Calculated properties

Formula & Symmetry & System & Functional & Remark & Marcus capture barrier (hole capture at charge 0) [eV] \\
\hline
beta-Si3N4 & P63/m & Si on N's site, on the N site with 3 Si neighbours at a mean 1.73 Å, net spin 0 μB at charge +1 and 1 μB at charge 0 & r2SCAN meta-GGA & one charge is never the lowest (negative U); other motions may carry the capture; such barriers missed their lab check, and real ones can be far lower & 0.52 \\